When Hf3S (Cmcm) is calculated with derived from Eliashberg theory (on r²SCAN's linear response, with PBEsol's spin-orbit correction), the thermodynamic critical field μ₀H_c(T = 0 K) is 23 mT. We ran derived from Eliashberg theory (on r²SCAN's linear response, with PBEsol's spin-orbit correction) on Sc$_3$Te$_2$Se (I4/mmm, no. 139) (spin-orbit: if heavy) and found that its thermodynamic critical field μ₀H_c(T = 0 K) is 39 mT.